{"compound": "Cu₂MgS₂Se₂Si", "space_group": "C2", "system": "N atom occupying a S lattice site (NS), site fraction 1/8", "method": "DFT-r2SCAN", "cell length a [Å]": 11.76, "lattice constant b [Å]": 5.452, "unit cell dimension c [Å]": 5.472, "average nearest-neighbor distance at the 4-coordinate dopant site [Å]": 1.909, "lattice volume change on a per-atom basis [%]": -2.960}
{"compound": "Co₄Ge₆Mn", "space_group": "I4̄2m", "system": "Ga atom occupying a Ge lattice site (GaGe) (4-fold site), site fraction 1/18", "method": "DFT (LDA)", "remark": "doubtful: it includes the strain energy of another functional's geometry", "substitutional energy [eV]": -0.2}
{"compound": "AlIn₅N₆Zr₁₂", "space_group": "P6̄2m", "method": "DFT-r2SCAN", "enthalpy of formation [eV/atom]": -1.2}
{"compound": "CoSc (110)", "space_group": "Pm3̄m", "system": "13.0-Å-thick slab", "method": "r2SCAN+rVV10", "surface energy γ [J/m2]": 2.1}
{"compound": "Al₂GaN₂P", "space_group": "P3m1", "system": "neutral native P interstitial (Pᵢ), pure-element reservoirs, 24-atom supercell", "method": "r2SCAN+SOC", "formation enthalpy [eV]": 4.1}
{"compound": "delta′-dititanium nitride", "space_group": "I4₁/amd", "system": "S atom occupying a N lattice site (SN), site fraction 1/10", "method": "DFT-r2SCAN", "mean density of states in a window of roughly ±0.4 eV centred on E_F [states/eV per atom]": 0.486}
{"compound": "Cu₄Sn₂Sr (101)", "space_group": "I4/mcm", "system": "14.0-Å-thick slab", "method": "rev-vdW-DF2", "mean density of states in a window of roughly ±0.2 eV centred on E_F [states/eV per atom]": 0.363}
{"compound": "zinc-blende cadmium sulfide", "system": "Ir atom occupying a Cd lattice site (IrCd), site fraction 1/16", "method": "r2SCAN+rVV10", "substitutional energy [eV]": 3.5}
{"compound": "MgCoCrS4", "space_group": "Imma", "method": "PBEsol+SOC", "largest on-site spin moment [Bohr magnetons]": 2.822, "maximum absolute site-resolved orbital moment m_orb [Bohr magnetons]": 0.020}
{"compound": "cinnabar mercury telluride", "system": "Sn atom occupying a Hg lattice site (SnHg), site fraction 1/12", "method": "HISS", "calculated largest energy gap near the Fermi level [eV]": 1.218, "calculated occupied-unoccupied gap [eV]": 1.218, "experimental value": "undoped HgTe (F-43m): band gap = 0.0 eV (300 K)"}
{"compound": "BC₂F₂LiO₄", "space_group": "Cmcm", "system": "Cl atom occupying an O lattice site (ClO) (site 1 of 2), site fraction 1/16", "method": "DFT-PBEsol", "total spin moment m_s of the cell [Bohr magnetons]": 1, "largest on-site spin moment [Bohr magnetons]": 0.174}
{"compound": "AsAuLa (112̄0)", "space_group": "P3m1", "system": "4.4-Å-thick slab", "method": "MS-PBEl", "WF [eV]": 3.9}